Q: What does DFT (r2SCAN) give for BaCu6Si2 in P4/mmm?
A: The resistivity times mean free path along worst axis is 34.7 ×10⁻¹⁶ Ω m².